Simulation summary

Within r²SCAN, TaNb9O [P4/mmm, tetragonal] is found to have a B0 of 186 GPa. The (301) surface of KAg2SbS4 [I-42m] was studied in r²SCAN, where its E_surf equals 0.25 J/m^2. Within anisotropic Eliashberg theory in r2SCAN, Nb5NiAl2 [I4/mcm, tetragonal] (spin-orbit: if heavy) is found to have a r2SCAN superconducting critical temperature from the anisotropic Eliashberg equations with any spin–orbit coupling (SOC) correction applied of 1.8 K. A (102)-oriented surface of keatite (SiO2) [P43212, tetragonal] was studied in r²SCAN, where its E_surf equals 1.80 J/m^2. In experiments on SiO2 (amorphous), the mean surface energy is 0.26 J/m² (296 K, total surface energy, anhydrous, heat of solution). Within Boltzmann equation in PET-MAD, on a structure that the potential relaxed and DFT didn't, ZnBeS2 [I-42d, tetragonal] (temperature: 300) is found to have a fractional contribution of the wave-like channel to κph at T = 300 K from the BTE using a machine-learning potential (MLP) of 0.69 %, a four-phonon scattering rate normalized to the total rate for heat-carrying phonons at 300 K (BTE with MLP force constants) of 6.6 %, a phonon MFP at 50% of cumulative κL at 300 K from the Boltzmann transport equation with an MLIP of 206.3 nm, an a-axis lattice thermal conductivity at 300 K (BTE, machine-learned potential) of 19.87 W/m·K, a lattice thermal conductivity along the b axis at 300 K from the Boltzmann transport equation with a machine-learning potential of 19.87 W/m·K and a κL along c at 300 K (MLIP-BTE) of 18.49 W/m·K. Within r2SCAN+U, Cd2Ni3TeO8 [P4332, cubic] is found to have a mass per unit volume of 6.45 g/cm3 and an E_compound − E_competing phases of 14 meV per atom. Within r2SCAN+U, RhTiTaO6 [P42nm, tetragonal] is found to have a ΔEf of -2.62 eV/atom. Within r²SCAN, HgBe4Te4Se [R3m] is found to have a calculated Eg of 1.52 eV. A (111)-oriented surface of ZnN2O2F4 [Pmmn, orthorhombic] was studied in r2SCAN+rVV10, where its E_surf equals 0.39 J/m^2. Within r2SCAN+rVV10, KAu3SnSi2Te6 [R3, rhombohedral] is found to have a mean atomic volume of 32.1 Å³ per atom. Within Boltzmann transport at a constant relaxation time (r2SCAN's bands fitted to HSE06's, with spin-orbit coupling), La2BiO2 [Cmcm, orthorhombic] (temperature: 300, bands: hse06) is found to have an intrinsic (undoped) thermoelectric power at 300 K of 94 uV/K. Within r²SCAN, MgNb2O4 [Pbcn, orthorhombic] is found to have a calculated Eg of 1.68 eV.